Calculations on an In atom (bonded to 5 O at 2.12 to 2.19 Å) in amorphous phase of In-Ga-Zn-O with 10:1:1 cation stoichiometry (defect-free, quenched sample 3) with r²SCAN with semicore states (remark: such values missed their lab check, which had only other elements; a learned potential made the glass) yield a C_Q (e²qQ/h) of ¹¹⁵In of 186 MHz.
With HSE06 on r²SCAN geometries, we obtain for an In atom (bonded to 6 O; 2.99 Å from the defect) at interstitial H (charge -1; as a hydroxyl; nearest metals Zn at 2.4 Å, In at 2.6 Å, In at 3.0 Å, Ga at 3.2 Å and Ga at 3.2 Å) in a-InGaZnO4 (low density, 5.24 g/cc) (remark: such values missed their lab check, which had only other elements; a learned potential made the glass; metals trap two of the electrons, and in HSE06 such forms are almost never as stable as charge +1; includes a lasting rearrangement of the glass) a C_Q (e²qQ/h) of ¹¹⁵In of -327 MHz.
With DFT-r2SCAN, we obtain for an In atom (bonded to 5 O; 2.57 Å from the defect) at interstitial H (charge +1; as a hydroxyl; nearest metals Zn at 2.3 Å, Zn at 2.4 Å, In at 2.6 Å, In at 2.6 Å and In at 2.8 Å) in amorphous In-Ga-Zn oxide (In:Ga:Zn = 3:1:2) (remark: such values missed their lab check, which had only other elements; a learned potential made the glass) a C_Q (e²qQ/h) of ¹¹⁵In of -249 MHz and an asymmetry parameter η of the electric field gradient tensor of 0.20.
Calculations on an In atom (bonded to 5 O and 1 H; to 6 O without the defect; 2.02 Å from the defect) at an O vacancy holding two H (charge 0; as two H on metals; the missing O was bonded to 3 In and 1 Zn; nearest metals Zn at 1.9 Å, In at 2.1 Å, In at 2.2 Å, In at 2.7 Å and Zn at 3.2 Å) in amorphous InZnO_x (In/Zn = 1/1) with LAK on r²SCAN geometries (remark: such values missed their lab check, which had only other elements; a learned potential made the glass) yield a C_Q (e²qQ/h) of ¹¹⁵In of -139 MHz.
With HSE06 on r²SCAN geometries, we obtain for an In atom (with a share of the trapped electrons; neighbours O at 2.04, 2.10 and 2.25 Å; nearest metal Zn at 2.83 Å; 1.65 Å from the defect) at an O vacancy (charge 0; the missing O was bonded to 2 In and 2 Zn; nearest metals In at 1.6 Å, Zn at 1.8 Å, Zn at 2.1 Å, In at 2.3 Å and Ga at 3.7 Å) in amorphous phase of In-Ga-Zn-O with 5:1:6 cation stoichiometry (remark: such values missed their lab check, which had only other elements; a learned potential made the glass) a C_Q (e²qQ/h) of ¹¹⁵In of 337 MHz and an asymmetry parameter η of the electric field gradient tensor of 0.73.
Calculations on an In atom (bonded to 5 O; 3.43 Å from the defect) at an O vacancy (charge +2; the missing O was bonded to 4 Zn; nearest metals Zn at 1.9 Å, Zn at 2.0 Å, Zn at 2.1 Å, Zn at 2.5 Å and Zn at 2.9 Å) in amorphous InZnO_x (In/Zn = 1/5) with LAK on r²SCAN geometries (remark: such values missed their lab check, which had only other elements; a learned potential made the glass) yield a C_Q (e²qQ/h) of ¹¹⁵In of 190 MHz.
Calculations on an In atom (bonded to 5 O; to 6 O without the defect; 2.60 Å from the defect) at an O vacancy (charge +2; the missing O was bonded to 4 In; nearest metals In at 2.3 Å, In at 2.3 Å, In at 2.6 Å, In at 2.6 Å and In at 3.3 Å) in amorphous In-Ga-Zn oxide (In:Ga:Zn = 4:2:3) with DFT-r2SCAN (remark: such values missed their lab check, which had only other elements; a learned potential made the glass) yield a C_Q (e²qQ/h) of ¹¹⁵In of -257 MHz and an asymmetry parameter η of the electric field gradient tensor of 0.81.
Calculations on an In atom (bonded to 5 O; to 6 O without the defect; 2.33 Å from the defect) at an O vacancy (charge +2; the missing O was bonded to 2 In, 1 Ga and 1 Zn; nearest metals In at 2.3 Å, In at 2.3 Å, Zn at 2.5 Å, Ga at 2.9 Å and In at 3.3 Å) in amorphous phase of In-Ga-Zn-O with 5:1:3 cation stoichiometry with HSE06 on r²SCAN geometries (remark: such values missed their lab check, which had only other elements; a learned potential made the glass; the structure isn't a minimum in HSE06; includes a lasting rearrangement of the glass) yield a C_Q (e²qQ/h) of ¹¹⁵In of 229 MHz.
Calculations on an In atom (bonded to 6 O; 2.54 Å from the defect) at interstitial H (charge +1; as a hydroxyl; nearest metals Ga at 2.4 Å, In at 2.5 Å, Zn at 2.6 Å, In at 2.6 Å and Zn at 3.0 Å) in amorphous phase of In-Ga-Zn-O with 2:1:1 cation stoichiometry with DFT-r2SCAN (remark: such values missed their lab check, which had only other elements; a learned potential made the glass; the sign means little, as η is near 1) yield a C_Q (e²qQ/h) of ¹¹⁵In of -208 MHz and an asymmetry parameter η of the electric field gradient tensor of 0.99.
Calculations on an In atom (bonded to 7 O; 3.68 Å from the defect) at an O vacancy holding one H (charge -1; as H on metal; the missing O was bonded to 2 In and 2 Zn; nearest metals Ga at 1.6 Å, In at 1.6 Å, Zn at 2.1 Å, Ga at 3.2 Å and Zn at 3.4 Å) in amorphous phase of In-Ga-Zn-O with 3:1:1 cation stoichiometry with HSE06 on r²SCAN geometries (remark: such values missed their lab check, which had only other elements; a learned potential made the glass; it may ionize in a larger cell; metals trap two of the electrons, and in HSE06 such forms are almost never as stable as charge +1; the sign means little, as η is near 1) yield a C_Q (e²qQ/h) of ¹¹⁵In of -196 MHz.
Calculations on an In atom (bonded to 6 O at 2.12 to 2.28 Å) in amorphous In-Ga-Zn oxide (In:Ga:Zn = 2:1:3) (defect-free, quenched sample 1) with r²SCAN with semicore states (remark: such values missed their lab check, which had only other elements; a learned potential made the glass) yield a C_Q (e²qQ/h) of ¹¹⁵In of -208 MHz.
Calculations on an In atom (with a share of the trapped electrons; neighbours O at 2.10, 2.14 and 2.19 Å; nearest metal Ga at 2.64 Å; 2.02 Å from the defect) at an O vacancy (charge 0; the missing O was bonded to 1 In and 2 Ga; nearest metals Ga at 2.0 Å, In at 2.0 Å, Ga at 2.7 Å, Ga at 3.2 Å and In at 3.5 Å) in amorphous InGaO_x (In/Ga = 3/1) with DFT-r2SCAN (remark: such values missed their lab check, which had only other elements; a learned potential made the glass) yield a C_Q (e²qQ/h) of ¹¹⁵In of -392 MHz and an asymmetry parameter η of the electric field gradient tensor of 0.21.
With HSE06 on r²SCAN geometries, we obtain for an In atom (bonded to 5 O at 2.06 to 2.28 Å) (the lower in coupling of 2 such) in amorphous In2O3 (defect-free, quenched sample 4) (remark: such values missed their lab check, which had only other elements; a learned potential made the glass) a C_Q (e²qQ/h) of ¹¹⁵In of -98 MHz.
Calculations on an In atom (bonded to 5 O; 3.14 Å from the defect) at an O vacancy holding two H (charge +2; as one H on metal and a hydroxyl; the missing O was bonded to 1 In and 2 Ga; nearest metals Ga at 1.8 Å, In at 2.1 Å, Ga at 2.2 Å, In at 3.3 Å and Ga at 3.6 Å) in amorphous InGaO_x (In/Ga = 1/2) with LAK on r²SCAN geometries (remark: such values missed their lab check, which had only other elements; a learned potential made the glass; the structure isn't a minimum in HSE06) yield a C_Q (e²qQ/h) of ¹¹⁵In of -211 MHz.
Calculations on an In atom (with a share of the trapped electrons; neighbours O at 2.04, 2.18 and 2.31 Å; nearest metal In at 2.71 Å; 3.06 Å from the defect) at interstitial H (charge -1; as a hydroxyl; nearest metals Zn at 2.2 Å, In at 2.6 Å, Zn at 2.9 Å, In at 3.1 Å and In at 3.1 Å) in amorphous InZnO_x (In/Zn = 2/1) with DFT-r2SCAN (remark: such values missed their lab check, which had only other elements; a learned potential made the glass; the structure isn't a minimum in HSE06; it may ionize in a larger cell; metals trap two of the electrons, and in HSE06 such forms are almost never as stable as charge +1; includes a lasting rearrangement of the glass) yield a C_Q (e²qQ/h) of ¹¹⁵In of -431 MHz and an asymmetry parameter η of the electric field gradient tensor of 0.65.
Calculations on an In atom (bonded to 5 O; to 6 O without the defect; 3.17 Å from the defect) at an O vacancy holding one H (charge +1; as H on metal; the missing O was bonded to 3 In and 1 Zn; nearest metals Zn at 2.1 Å, In at 2.1 Å, In at 2.6 Å, In at 3.1 Å and In at 3.2 Å) in amorphous InZnO_x (In/Zn = 1/2) with HSE06 on r²SCAN geometries (remark: such values missed their lab check, which had only other elements; a learned potential made the glass) yield a C_Q (e²qQ/h) of ¹¹⁵In of 279 MHz.